DFT results

crystal & symmetry & system & theory & result & measured \\
\hline
TiCrC2 & R-3m & -2.4% uniaxial strain along [0001] & DFT (PBEsol) & density of states within about 0.2 eV of the Fermi level 0.531 states/eV per atom; mean Fermi velocity 2.805 10⁵ m/s; energy relative to the unstrained cell 8.090 meV/atom; uniaxial stress, positive in tension -11.85 GPa & - \\
HfTi4N5 & Immm, no. 71 & 16 GPa & revTPSS & density of states within about 0.2 eV of the Fermi level 0.375 states/eV per atom & - \\
ScNbMo2 & P2/m, no. 10 & - & DFT (PBE) & density of states within about 0.2 eV of the Fermi level 0.986 states/eV per atom; mean Fermi velocity 4.080 10⁵ m/s & - \\
Co3PtSi4 & R3, no. 146 & shear strain of +2.25% between the [11-20] and [0001] directions & DFT (PBEsol) & density of states within about 0.2 eV of the Fermi level 0.432 states/eV per atom; energy relative to the unstrained cell 1.488 meV/atom; shear stress 1.838 GPa & - \\
Al & Fm-3m, no. 225 & I4/mmm starting geometry & DFT (PBE) & density of states within about 0.2 eV of the Fermi level 0.385 states/eV per atom; mean Fermi velocity 14.84 10⁵ m/s; shear modulus (Hill average) 32.95 GPa; Young's modulus (Hill average) 86.78 GPa; elastic constant C11 116.3 GPa; elastic constant C12 60.31 GPa & shear modulus = 26.5 GPa (298 K), Young's modulus = 70 GPa (fcc), C11 = 108 GPa (fcc), C12 = 61 GPa (single crystal, 300 K) \\
Pt2CuAl & P4/mmm, no. 123 & - & r2SCAN meta-GGA & density of states within about 0.2 eV of the Fermi level 0.184 states/eV per atom; mean Fermi velocity 6.475 10⁵ m/s & - \\
Sn2Si3C4Ge & R3m, no. 160 & - & r2SCAN meta-GGA & density of states within about 0.2 eV of the Fermi level 0.167 states/eV per atom & - \\
FeCoSi4 & R-3m, no. 166 & - & DFT (PBEsol) & density of states within about 0.2 eV of the Fermi level 0.587 states/eV per atom & - \\
Re3Co5 & Pmm2, no. 25 & - & DFT (PBEsol) & density of states within about 0.2 eV of the Fermi level 0.996 states/eV per atom; spin polarisation near the Fermi level -22.29 %; largest spin moment on one atom 1.328 μB & - \\
BiFeO3 & R3m, no. 160 & - & TPSS & density of states within about 0.2 eV of the Fermi level 0.475 states/eV per atom; spin polarisation near the Fermi level -49.75 %; largest spin moment on one atom 3.950 μB & BiFeO3 (perovskite, R3c): ordered moment = 3.7 μB (for Fe, neutron diffraction) \\
AlBNAs & Pmm2 & - & PW91 & density of states within about 0.2 eV of the Fermi level 0.204 states/eV per atom; mean Fermi velocity 8.212 10⁵ m/s & - \\
ZnCo2Ge & Fm-3m & on the lattice of FeCo2Ge & SCAN & density of states within about 0.2 eV of the Fermi level 0.471 states/eV per atom; mean Fermi velocity 5.447 10⁵ m/s; largest spin moment on one atom 0.606 μB & - \\